First-principles data

1. LuCoSi3 (space group Cmmm, orthorhombic): DFT-r2SCAN ΔHf -0.6 eV/atom
2. TiNb4MoSn2 (space group P-4m2, tetragonal): DFT-r2SCAN ΔHf -0.2 eV/atom
3. BaZr(BO3)2 (space group R-3): DFT-r2SCAN ΔHf -3.2 eV/atom
4. NbO2I (space group P21/m, monoclinic): HSE06+D3 ΔHf -2.0 eV/atom
5. Mg6GeN2Se (space group P4/mmm, tetragonal): DFT-HSE06 ΔHf -0.7 eV/atom
6. GaNS2Cl6 (space group Imm2, orthorhombic): r2SCAN+D4 ΔHf -0.6 eV/atom
7. TiAuGa (space group F-43m): DFT-r2SCAN ΔHf -0.5 eV/atom
8. wurtzite-derived Mg2SbN3: r2SCAN+rVV10 ΔHf -0.6 eV/atom